First-principles data

HgZn6Ge7F42 (R-3, No. 148) / r2SCAN / bulk modulus K: 35 GPa
Ge2Si (Pmma) / r2SCAN / bulk modulus K: 80 GPa
Li2PtAl2 (I4/mmm, No. 139) / r2SCAN / bulk modulus K: 55 GPa
V4WMo3O22 (Cc, No. 9) / r2SCAN / bulk modulus K: 62 GPa
Sc2Fe2I (P63/mmc) / r2SCAN / bulk modulus K: 67 GPa
Ra2ZnTeO6 (P-3m1, No. 164) / r2SCAN / bulk modulus K: 116 GPa
CsPr3CTe3 (P63/m) / r²SCAN+rVV10 / bulk modulus K: 12 GPa
KCr2Te4 (P2_1/m, No. 11) / r²SCAN+rVV10 / bulk modulus K: 27 GPa
Co3Ni2Pd (C2/m, No. 12) / r2SCAN / bulk modulus K: 205 GPa
RbAu(OH)4 (I222, No. 23) / r²SCAN+rVV10 / bulk modulus K: 37 GPa
Rb2CuAs (Cmcm) / r²SCAN+rVV10 / bulk modulus K: 22 GPa
GaAl3O6 (C2/m, No. 12) / r2SCAN / bulk modulus K: 199 GPa
Pd4B (Pm, No. 6) / r2SCAN / bulk modulus K: 179 GPa
Ru5ZnAl6 (Immm) / r2SCAN / bulk modulus K: 197 GPa
Zr8GeSi7 (Pm, No. 6) / r2SCAN / bulk modulus K: 147 GPa
Mn4MoN5 (I4/m, No. 87) / r2SCAN / bulk modulus K: 220 GPa